Computed values

silicon (100)-(2×1) with each dimer atom bonded to one chlorine, after 6.8 per nm² of the chlorine is replaced by fluorine, one impact of a neutral 25 eV Ar atom, incident along the normal, on a line that passes 1.31 Å from Si 2.5 Å below the top and 0.63 Å from Si 3.8 Å below the top, slab at 0 K, depths below the host's highest atom, negative above it by r²SCAN molecular dynamics (remark: one trajectory, not a mean) -> potential energy gain after 37.3 fs 2.11 eV, potential energy gain after 43.5 fs 4.84 eV, potential energy gain after 54.5 fs 10.25 eV, potential energy gain after 72.4 fs 14.12 eV, potential energy gain after 223.1 fs 16.14 eV, potential energy gain after 373.1 fs 12.69 eV
Br (one atom) on suspended graphene with a 21.8° tilt boundary of pentagons and heptagons by r²SCAN+rVV10 (remark: r2SCAN+rVV10 missed the one such barrier measured; bonds of the sheet break open; a lower site may be missing; the atom probably desorbs more easily than it passes) -> energy barrier from its landing spot through the sheet to the opposite side 10.72 eV
Bi on Ti's site in amorphous TiSi, mean over sites by RPBE on r²SCAN geometries (remark: not checked against measurements; a learned potential made the glass; some hops end in hardly any well; some hops differ from the host atom's; only 2 sites gave a value; sites were chosen for an easy hop of the host's atom) -> vacancy-hop activation energy relative to Ti self-diffusion (migration barrier difference minus binding energy) -0.58 eV
the reaction SiBr4* → SiBr3* + Br* on Mo/Si-terminated tetragonal MoSi2(110) by r²SCAN+rVV10//rev-vdW-DF2 (remark: the same calculation in rev-vdW-DF2 missed its lab check; the barrier may be too low, as DFT didn't follow the whole path) -> barrier height from the adsorbed reactant to the transition state 0.32 eV, apparent activation energy relative to the gas-phase reactant -2.03 eV
amorphous InGaZnO_x (In/Ga/Zn molar ratio 2/1/2), In atom (bonded to 5 O; to 6 O without the defect; 2.44 Å from the defect) at an O vacancy (charge +2; the missing O was bonded to 2 In and 1 Ga; nearest metals Ga at 2.0 Å, In at 2.4 Å, In at 2.4 Å, Zn at 3.1 Å and Ga at 3.3 Å) by r²SCAN (remark: not checked against measurements; a learned potential made the glass; without the cell's charged background, about 0.2 eV higher per unit of positive charge; with the core hole its sign may differ) -> initial-state ΔBE(In 1s) vs. the In mean in the defect-free film 0.46 eV, defect-induced initial-state shift in the In 1s binding energy of the same atom 0.47 eV
reaction MoO2(acac)2* + H* → MoO2(acac)* + Hacac* on Mo(321) precovered with 7.8 H per nm², 1.67 nm² cell, Hacac: acetylacetone (enol), acac: acetylacetonate by harmonic transition-state theory on r²SCAN+rVV10//rev-vdW-DF2 (remark: the same calculation in rev-vdW-DF2 missed its lab check on clean surfaces' barriers; the barrier may be far too high, as the path may not begin at the reactant's lowest pose; DFT didn't follow the whole path; may be too fast, as any rise to the separated fragments isn't counted) -> log₁₀(k1/s⁻¹), forward step, per site with θ = 1 for each adsorbed reactant, T = 200 °C -6.8, log₁₀(k1/s⁻¹), forward step, per site with θ = 1 for each adsorbed reactant, T = 300 °C -3.2, log₁₀(k1/s⁻¹), forward step, per site with θ = 1 for each adsorbed reactant, T = 400 °C -0.7
the reaction Ru(CH3)Cp(CO)2* → Ru(CH3)Cp(CO)* + CO* on Ru(0001) precovered with 7.5 NH per nm², 1.59 nm² cell by RPBE//rev-vdW-DF2 (remark: the layer has a lower arrangement that the search missed) -> apparent activation energy relative to the gas-phase reactant 0.81 eV, transition-state energy relative to that on the clean surface, both referenced to the gas phase 1.25 eV
gaseous MnCp(CO)(OH2), name: aqua(carbonyl)(cyclopentadienyl)manganese by PBE0-D3(BJ)//ωB97X-D3(BJ) (remark: a ground state's spin is unsure) -> electronic energy of the S = 1 state relative to the S = 2 state 0.15 eV
bare CoSi2(111), ending in a Si-Co-Si trilayer, W atom (in Cl5W; bonded to 5 Cl, and to Co and Si of the surface) of reacted WCl6 (split into Cl5W (on Co and Si) and Cl (on Si)), coverage 0.91 per nm² by RPBE ΔSCF on r²SCAN+rVV10 geometries (remark: not checked against measurements; other products may be lower; less sure for a transition metal in a compound) -> EB(W 4f7/2) + Φ(adsorbate-free surface) − EB(W 4f7/2 of W bonded to 6 Cl in gas-phase WCl₆) -5.20 eV
antimony replacing one titanium atom 4.5 Å below the silicon-terminated (021) face of C49-TiSi₂, axes a < c < b by rev-vdW-DF2 (remark: the real surface would probably be partly covered by its own adatoms; metastable, as a structure with a displaced host atom lies over 1 eV lower) -> height of Sb relative to the top atomic plane of the clean surface -3.71 Å, Sb off-centering distance 0.77 Å, Sb–Si nearest-neighbour distance 2.60 Å, Sb–Ti nearest-neighbour distance 3.10 Å, q_Bader(Sb) 0.11 e, largest shift in a host atom's position 0.88 Å
MgO(111) (hydroxylated, initial bridging OH: 13.1 nm⁻², HCl adsorbed: 1.1 nm⁻²), removal of one surface atom as H2O(g), 0.92 nm² cell by RPBE//r²SCAN+rVV10 (remark: not checked against measurements; an upper bound) -> energy required for removal at the least strongly held site found, any ligands being taken from the surface 0.38 eV
cubic Y2O3 [Ia-3], Al on Y's site next to N on O's site, charge +3, C1 symmetry, local vibrational mode: the 5th highest of 6 by r²SCAN (remark: its lab check passed, but had no case like this) -> vibrational frequency in the harmonic approximation 658 cm-1, harmonic vibrational frequency with the defect's ¹⁴N replaced by ¹⁵N 650 cm-1
cyclo[CH2CH2CH2CH2CH2CH2] adsorbed on Al/Ru-terminated RuAl(110) by r²SCAN+rVV10//rev-vdW-DF2 (remark: the same calculation in rev-vdW-DF2 missed its lab check on binding energies; the slab's lower magnetic state isn't used) -> ΔG of adsorption at 200 °C and a pressure of 10 Pa, harmonic adsorbate model 0.26 eV, ΔG of adsorption at 300 °C and a pressure of 10 Pa, harmonic adsorbate model 0.50 eV, ΔG of adsorption at 400 °C and a pressure of 10 Pa, harmonic adsorbate model 0.73 eV
tungsten silicide WSi₂, step along [1-11] on the (110) surface, C11b structure, unreconstructed, one layer high, from the vicinal (4 3 -1) surface with terraces 13.7 Å wide, lowest-energy edge termination in PBEsol at midway chemical potentials, whose least coordinated atom is Si with 5 neighbours, stoichiometric by r²SCAN+rVV10 on rescaled PBEsol geometries (remark: such dipoles came out smaller than the few measured ones) -> step-induced dipole moment μ per edge repeat (μ > 0 lowers the work function) -0.246 D
initially bare diamond(100), with symmetric dimers (2×1), then modified (added F: 15.8 per nm²), recoil ejection of F from the surface, kick along the outward normal to the F atom, which has 1 F-C bond to the surface and is outermost, 1.01 nm² cell at 0 K by r²SCAN molecular dynamics (remark: this method missed its lab check on differences between elements' cohesive energies; from the kinematics of one elastic head-on hit from behind, so not a sputtering threshold) -> binary-collision lower limit on the He ion energy needed for the threshold recoil 9.29 eV, binary-collision lower limit on the Ne ion energy needed for the threshold recoil 5.34 eV, binary-collision lower limit on the Ar ion energy needed for the threshold recoil 6.11 eV, binary-collision lower limit on the Kr ion energy needed for the threshold recoil 8.86 eV, binary-collision lower limit on the Xe ion energy needed for the threshold recoil 12.1 eV, threshold electron energy for knock-on ejection 44.3 keV
diffusion of the Si vacancy along the coincidence interface of B20 CoSi(001) with N-terminated TiN(111), matched at 6:15 surface cells, rotated by 0°, TiN strained by 1.5% and -2.4% by PBEsol (remark: the same calculation in r2SCAN missed its lab check; an idealized interface; not relaxed in its magnetic state; the interface was relaxed in a higher electronic state) -> migration activation energy Ea,m parallel to [100] 1.35 eV, migration activation energy Ea,m parallel to [010] 1.72 eV, minimum migration barrier over directions, relative to the bulk value 0.31 eV, migration barrier in the easiest direction minus the bulk's, plus the segregation energy -0.91 eV
reaction Hf(cyclo[CCHCHCHCH])(CH3)2(Cp)* → Hf(CH3)2(Cp)* + cyclo[CCHCHCHCH]* on Si-terminated HfSi(210) (axes b < c < a) by rev-vdW-DF2 -> Hf–C distance in the transition state, breaking bond 3.04 Å, TS imaginary mode frequency with a frozen slab (absolute value) 47 cm-1, q_ads(TS), net Bader charge -1.12 e, ΔZPE‡ (forward) -0.03 eV
defect complex of an oxygen vacancy and an added hydrogen atom near the a-HfO₂/a-SiO₂ heterointerface, 2.0 Å into the amorphous HfO2 from interface 1 by r²SCAN (remark: one site in one model; the defect moves or rebonds away from this site; a lower structure may be missing; not checked against measurements) -> hydrogen binding energy with respect to interstitial H 3.8 Å into amorphous HfO₂ (positive = bound), Fermi level in the middle of the amorphous HfO₂ band gap -0.31 eV
amorphous In-Ga oxide (In:Ga = 1:5), O atom (of a hydroxyl; neighbours Ga at 2.19 Å (which has 6 O), In at 2.25 Å (5 O), In at 2.31 Å (6 O); H at 0.971 Å; 0.97 Å from the defect) at interstitial H (charge +1; as a hydroxyl; nearest metals Ga at 2.5 Å, In at 2.6 Å, Ga at 2.6 Å, In at 2.6 Å and Ga at 2.7 Å) by HSE06 ΔSCF on r²SCAN geometries (remark: a learned potential made the glass; without the cell's charged background, about 0.2 eV higher per unit of positive charge) -> O 1s core-level binding energy shift relative to the O average in the defect-free film 1.46 eV
BP (F-43m) with Ge on 6.25% of the P sites (2.7×10²¹ cm⁻³), periodic array of neutral dopants, at the undoped r2SCAN lattice, no spin-orbit coupling by LAK on r²SCAN geometries (remark: not checked against measurements) -> change in VBM energy due to doping, with the host atom cores as reference 0.333 eV, Bloch spectral weight of the VB edge 89 %, percentage contribution of germanium to the valence band maximum (VBM) 8.5 %, CBM energy of the doped crystal relative to the pristine CBM, after alignment at the host cores 0.153 eV, unfolded weight at the conduction band edge Ec 98 %, Ge character at the bottom of the conduction band 2.4 %
zincblende GaAs, Au(Ga), charge +1, spin 3/2, about C3v symmetry, nucleus: Ga with 4 As at 2.45 to 2.47 Å, 4.04 Å from the atom with the most spin, mean of 3 alike by DD-PBE0 on HSE06 geometries (remark: the ground state is unsure; the isotropic part lacks core polarization) -> isotropic hf interaction constant a of ⁶⁹Ga -5.45 MHz, dipolar hyperfine coupling T(⁶⁹Ga) (A∥ = A_iso + 2T) 1.81 MHz
otherwise pristine GaP(110) surface, reaction PH3(g) + Cl* → PH2* + HCl(g) (exchange with a surface group; the molecule's H atom bonds to the surface group's Cl atom, and the rest of the molecule stays on the surface) at a surface Ga atom, a neighbouring P bears H, 1.25 nm² cell by r²SCAN+rVV10 (remark: the saddle may be that of another motion; charges from the smooth valence density) -> effective Bader charge at the TS geometry of the Ga atom taking part in the reaction 0.88 e, effective Bader charge at the TS geometry of the Cl atom taking part in the reaction -0.34 e, effective Bader charge at the TS geometry of the P atom taking part in the reaction 0.56 e, effective Bader charge at the TS geometry of the H atom taking part in the reaction 0.35 e
beta-Ga₂O₃ [C2/m, No. 12], vanadium substituting for gallium, charge +1, spin 1/2, on the Ga site with 6 O at a mean 2.00 Å, about Cs symmetry, nucleus: Ga with 4 O at 1.82 to 1.89 Å, 3.34 Å from the atom with the most spin, mean of 2 alike by PBEsol on HSE06 geometries (remark: the sign means little, as η is near 1) -> CQ(⁶⁹Ga) 23.7 MHz
amorphous In-Ga-Zn oxide (In:Ga:Zn = 2:1:3), In atom (bonded to 6 O at 2.08 to 2.41 Å), defect-free, quenched sample 3 by r²SCAN with semicore states (remark: such values missed their lab check, which had only other elements; a learned potential made the glass) -> nuclear quadrupole interaction constant C_Q(¹¹⁵In) 207 MHz
rock salt AlN with Li on 4.17% of the cation sites and Si on 8.33% of the cation sites, stress-free, one quasi-random Al42Si4Li2N48 cell by r²SCAN+rVV10 -> average Bader charge of Al 2.54 e, average Bader charge of Li 0.88 e, average Bader charge of Si 3.16 e, average Bader charge of N -2.52 e
EtOH adsorbed on fluorinated bixbyite In2O3(111), with 10.1 F per nm², coverage 0.56 per nm², intact by HSE06-D3//r²SCAN+rVV10 (remark: not checked against measurements; one of several forms of this termination; a bond of the surface opens) -> energy of adsorption, negative when adsorption is favorable -1.48 eV
NbN [Fm-3m], in tension along [211], other stresses relaxed by r²SCAN (remark: in r2SCAN the structure is unstable, or nearly so, even before it's strained) -> lateral strain ε_lat normal to the plane containing the load axis and [01-1] at 27.5% longitudinal tensile strain -9.9 %
Ni substituting for Al at the (211) twin boundary in θ-CuAl2, 1.36 solute atoms per nm² by PBEsol (remark: not checked against measurements; may include another fault beside the boundary) -> segregation energy from the same sort of site in bulk CuAl₂ (negative if bound) at the most stable site -0.78 eV
bare θ-TaN(0001), ending in Ta, ordered monolayer of the carboxylic acid C13H26O2 (R-COOH → RCOO* + ½ H2, R = dodecyl), 4.48 molecules per nm², 1 per cell by BEEF-vdW on rev-vdW-DF2 geometries (remark: not checked against measurements; the uncoated surface has a lower, rebuilt form; a carboxylate has bent over, and binds through its carbon too) -> ΔE_rxn per molecule (vs uncoated surface + gas, negative if favourable) -3.23 eV
zircon (ZrSiO₄), V(Zr)–P(Si) center, charge 0, spin 1/2, about C1 symmetry, nucleus: Zr with 8 O at 1.97 to 2.38 Å, 2.38 Å from the atom with the most spin by DD-PBE0 on HSE06 geometries (remark: this charge is never the stable one; the isotropic part lacks core polarization) -> Zr-91 spin-dipolar hyperfine constant A_dip (A∥ = A_iso + 2A_dip) 0.32 MHz
HfZrO4 [Pc], Ta on Hf's site next to interstitial H, polar orthorhombic phase, Hf and Zr in alternate (001) planes, charge +1, spin 1/2, about C1 symmetry, nucleus: Zr with 7 O at 2.04 to 2.25 Å, 3.46 Å from the atom with the most spin by PBEsol on HSE06 geometries (remark: this charge is never the stable one) -> spin-up minus spin-down electron count in the atom's Voronoi cell 0.021 electrons
Mg/Hf co-substituted wurtzite AlN with cation-site fractions of 16.7% Mg and 16.7% Hf, (0001) film at +1% biaxial strain, one quasi-random Al32Mg8Hf8N48 cell, uniform polarization reversal through the layered hexagonal structure by PBEsol (remark: not checked against measurements) -> switching barrier Eb 161.9 meV per formula unit, ΔE between final and initial polarization states, E_final − E_initial, with dopants kept on their original sites -6.3 meV per formula unit, Psp (half the switching charge along c) 108.4 μC cm⁻²